| compound | space group | case | theory | remark | result | experimental value |
|---|---|---|---|---|---|---|
| LaPt2Zn2 | P2/m | Ag incorporated on the Zn sublattice (Ag(Zn)), 1 in 12 | DFT (PBEsol) | - | electronic DOS in a window of about ±0.4 eV centered on the Fermi energy 0.468 states/eV per atom | - |
| Zr5SnGe2 | Fmmm | Zn incorporated on the Sn sublattice (Zn(Sn)), 1 in 4 | r²SCAN+SOC | - | electronic DOS in a window of about ±0.4 eV centered on the Fermi energy 0.931 states/eV per atom | - |
| NbIn | I4/mmm | Ga incorporated on the In sublattice (Ga(In)), 1 in 12 | r²SCAN+SOC | doubtful: the cells may differ in a second way, such as a distortion that only some of them made, so their differences needn't come from the stated change | electronic DOS in a window of about ±0.4 eV centered on the Fermi energy 0.567 states/eV per atom | - |
| CdCoO2 | P4/mmm | - | DFT (r2SCAN) | - | electronic DOS in a window of about ±0.4 eV centered on the Fermi energy 0.333 states/eV per atom; spin polarization near the Fermi level -79.97 %; G_Hill 61.31 GPa; Young's modulus E in the Hill approximation 163.5 GPa; largest local magnetic moment (spin contribution) 2.686 μB; excess enthalpy over a mechanical mixture of Fm-3m CdO and Fm-3m CoO 128.2 meV atom⁻¹ | - |
| 6H-BaRuO3 | P63/mmc | H substituting for O (site 1 of 2), 1 in 18 | DFT (PBEsol) | - | electronic DOS in a window of about ±0.4 eV centered on the Fermi energy 0.625 states/eV per atom | - |
| purple plague (AuAl2) | - | Pb incorporated on the Au sublattice (Pb(Au)), 1 in 16 | MVS | doubtful | electronic DOS in a window of about ±0.4 eV centered on the Fermi energy 0.278 states/eV per atom | - |
| ordered Sr0.5Ca0.5Si2 | P-3m1 | Cd incorporated on the Ca sublattice (Cd(Ca)), 1 in 4 | DFT (r2SCAN) | - | electronic DOS in a window of about ±0.4 eV centered on the Fermi energy 0.201 states/eV per atom | - |
| TiPtSeSTe2 | P1 | - | rev-vdW-DF2 | doubtful: it relaxed to a cell whose proportions differ from the given one's by over 8% | electronic DOS in a window of about ±0.4 eV centered on the Fermi energy 0.299 states/eV per atom; excess enthalpy over a mechanical mixture of Cm TiPtSe2Te2 and Cm TiPtS2Te2 -0.482 meV atom⁻¹ | - |
| Ti7Al | Fm-3m | neutral Al-on-Ti antisite (Al(Ti)) (next to 2 Al and 10 Ti), 32-atom cell | optB88-vdW | - | electronic DOS in a window of about ±0.4 eV centered on the Fermi energy 1.476 states/eV per atom | - |
| HfWTi2O8 | P-4m2 | N incorporated on the O sublattice (N(O)) (next to 1 Ti and 2 W), 3.12% N | TM | - | electronic DOS in a window of about ±0.4 eV centered on the Fermi energy 0.245 states/eV per atom | - |
| La3Bi2S | P-3m1 | P incorporated on the S sublattice (P(S)), 1 in 4 | r²SCAN+SOC | - | electronic DOS in a window of about ±0.4 eV centered on the Fermi energy 0.344 states/eV per atom | - |
| Cu5ZnO8 | F-43m | neutral Zn-on-Cu antisite (Zn(Cu)) (4-fold site), 28-atom cell | BLYP | - | electronic DOS in a window of about ±0.4 eV centered on the Fermi energy 0.572 states/eV per atom; spin polarization near the Fermi level 25.48 %; total magnetization of the cell 13.5 μB; largest local magnetic moment (spin contribution) 0.783 μB | - |
| ordered LuSe0.75S0.25 | Pm-3m | - | hybrid DFT (HSE06) | - | electronic DOS in a window of about ±0.4 eV centered on the Fermi energy 0.421 states/eV per atom | - |
| La2Mn2Rh3B4 | Fmmm | - | BEEF-vdW | - | electronic DOS in a window of about ±0.4 eV centered on the Fermi energy 0.385 states/eV per atom; spin polarization near the Fermi level -31.78 %; largest local magnetic moment (spin contribution) 1.684 μB | - |
| Ti5Si3 | P63/mcm | Fe substituting for Si, 1 in 12 | r²SCAN+rVV10 | - | electronic DOS in a window of about ±0.4 eV centered on the Fermi energy 0.728 states/eV per atom | - |
| WMn2 | Fd-3m | Cr incorporated on the Mn sublattice (Cr(Mn)), 1 in 16 | DFT (PBEsol) | - | electronic DOS in a window of about ±0.4 eV centered on the Fermi energy 1.282 states/eV per atom | - |
| Ti4GaC2 | Cmcm | neutral Ti-site vacancy (V(Ti)) (4-fold site), 42-atom cell | DFT (PBEsol) | - | electronic DOS in a window of about ±0.4 eV centered on the Fermi energy 0.566 states/eV per atom | - |
| HfPdCu | P4/nmm | Ni substituting for Pd, 1 in 8 | DFT (PBEsol) | - | electronic DOS in a window of about ±0.4 eV centered on the Fermi energy 0.347 states/eV per atom | - |
| Pt5Ag6 | Cm | - | SG4 | - | electronic DOS in a window of about ±0.4 eV centered on the Fermi energy 0.575 states/eV per atom | - |
| Ta3W3B4 | Cm | - | vdW-DF3-opt2 | - | electronic DOS in a window of about ±0.4 eV centered on the Fermi energy 0.330 states/eV per atom | - |
| Sn2Pt3SSe9 | P3m1 | neutral Se-on-Pt antisite (site 1 of 3), 45-atom cell | rVV10 | - | electronic DOS in a window of about ±0.4 eV centered on the Fermi energy 0.248 states/eV per atom | - |
| SrRuO3 | I4/mcm | - | DFT (PBEsol) | - | electronic DOS in a window of about ±0.4 eV centered on the Fermi energy 0.558 states/eV per atom; spin polarization near the Fermi level -16.37 %; largest local magnetic moment (spin contribution) 0.970 μB | SrRuO3 (perovskite, Pnma): ordered moment 1.4 μB (for Ru, neutron diffraction) |
| Au2CuIn2Sn | R3m | neutral O interstitial, 24-atom cell | BEEF-vdW | - | electronic DOS in a window of about ±0.4 eV centered on the Fermi energy 0.359 states/eV per atom | - |
| Sc3HfSn2C2 | P3m1 | neutral C vacancy (next to 3 Hf and 3 Sc), 32-atom cell | hybrid DFT (HSE06) | - | electronic DOS in a window of about ±0.4 eV centered on the Fermi energy 0.326 states/eV per atom | - |